{"compound": "Zr₆C₅O (010) surface", "space_group": "C2/m", "system": "film thickness 14.8 Å", "method": "TM", "remark": "doubtful: it includes the strain energy of another functional's geometry", "γ_surf [J m⁻²]": 4.05}
{"compound": "GdCu2In", "space_group": "Fm-3m", "system": "(110) surface, 7.0 Å film", "method": "HSE06", "remark": "doubtful: it includes the strain energy of another functional's geometry", "γ_surf [J m⁻²]": 1.22}